Within HSE06@PBE, alpha-Zn₃P₂ is found to have a calculated smallest direct gap of 1.006 eV. Experiment gives it a band gap of 1.5 eV (tetragonal, direct).
Within revPBE, orthorhombic TaWRu₂ [Pmmm, No. 47] (under 20 GPa pressure) is found to have a density of states within about 0.2 eV of the Fermi level of 0.960 states/eV per atom and a mean Fermi velocity of 4.627 10⁵ m/s.
Within HSE06@PBE, GaAl2B2N5 [Cm] (+2% uniaxial strain along [001]) is found to have a calculated smallest direct gap of 4.415 eV.
Within PBE+U, monoclinic Ba₃MnSb₂O₉ [C2/c, No. 15] is found to have a formation energy of -2.58 eV per atom.
Within WC, tetragonal PbTi₂ZrO₆ [P4/mmm, No. 123] is found to have a calculated band gap of 0.00 eV.
Within DFT (LDA), rhombohedral Na₂Ba₆TaBiO₁₂ [R3̄, No. 148] is found to have a density of 6.696 g/cm³, a mean distance to the nearest neighbour of 2.240 Å, a lattice constant a of 10.23 Å, a lattice constant c of 11.91 Å and a mean distance from the Ta site to its 6 nearest neighbours of 2.005 Å.
Within PBE+D3(BJ), trigonal HfSnS₂Se₂ [P3m1, No. 156] (under biaxial strain of -1.5% in the (0001) plane) is found to have a mean electron effective mass of 0.46 electron masses.
Within DFT-PBE, a 2D sheet of HfZrSiGeTe₈ (ε = +2% along the shortest lattice translation, zero transverse strain) is found to have an ionization potential of 4.88 eV.
Within DFT-PBEsol, hexagonal AgHgIn₆ [P6̄m2, No. 187] (-1.5% biaxial strain parallel to (0001), zero out-of-plane strain) is found to have a density of states within about 0.2 eV of the Fermi level of 0.396 states/eV per atom, an energy relative to the unstrained cell of 4.370 meV/atom and a mean in-plane stress, positive in tension of -1.784 GPa.
NaCrSe2 [R-3m] (-1.5% uniaxial strain along [1-100]) was studied in DFT-PBEsol, where its lattice constant c equals 20.31 Å, its density equals 4.830 g/cm³, its mean distance to the nearest neighbour equals 2.623 Å, its shortest distance from Cr to its first shell of neighbours equals 2.516 Å, its longest distance from Cr to its first shell of neighbours equals 2.528 Å and its mean transverse strain equals 0.420 %. As measured, unstrained NaCrSe2 (rhombohedral, R-3m) has a = 3.729, c = 20.48 Å.
trigonal ordered Ga₀.₅Al₀.₅N [P3m1, No. 156] (under biaxial strain of -0.5% in the (0001) plane) was studied in DFT-PBE, where its calculated smallest direct gap equals 2.797 eV.
Within DFT-PBE, orthorhombic VCoAg [Imm2, No. 44] (under biaxial strain of +1.5% in the (001) plane) (remark: doubtful) is found to have a longest distance from Co to its first shell of neighbours of 2.405 Å and a strain normal to the (001) plane of -1.908 %.